First-principles data

Gd2O3, (11-20) film, about 7 Å thick, with Sc for the outermost Gd; r2SCAN; net magnetization 1.40 μ_B/atom
BaFeN3 (C2/m, No. 12); WC; net magnetization 0.04 μ_B/atom
MnNi2Ga3(110) slab (P4/mmm, No. 123), 7.7 Å film; HSE06; net magnetization 0.58 μ_B/atom
Y3Fe2B2N3 (I4/mmm); HSE06; net magnetization 0.35 μ_B/atom
V2NiPt3Si6 (Fmm2, No. 42); r2SCAN; net magnetization 0.16 μ_B/atom
Mn2Co3Ge (Cmmm, No. 65); TASK; net magnetization 1.70 μ_B/atom
MoCo3 (Pmmn, No. 59); r2SCAN; net magnetization 0.50 μ_B/atom
Y4PdCu2Zn, (11-20) film, about 7 Å thick ({110} on the underlying cubic axes), with Li for the outermost Cu; PBEsol (remark: doubtful); net magnetization 0.10 μ_B/atom